[rev-vdW-DF2] Rh(CH₃)Cl₂ adsorbed on RhAl(110) exposing both Al and Rh atoms: minimum bond length from adsorbed-species rhodium to surface aluminum = 2.48 angstrom, d_min(Rh_ads-Rh_surf) = 2.91 angstrom, minimum bond length from adsorbed-species chlorine to surface rhodium = 2.41 angstrom, intra-adsorbate Rh–C bond length = 2.09 angstrom, r_max(C–H), adsorbate-internal bonds = 1.10 angstrom, r_max(Rh–Cl), adsorbate-internal bonds = 2.38 angstrom